When rhombohedral CdGaSbSe [R3m] is calculated with DFT (r2SCAN), the hole conductivity effective mass (directional harmonic mean) is 0.100 m_e.
We ran DFT (LDA) on triclinic ZrSe2Br2 [P-1] and found that its hole conductivity effective mass (directional harmonic mean) is 1.543 m_e.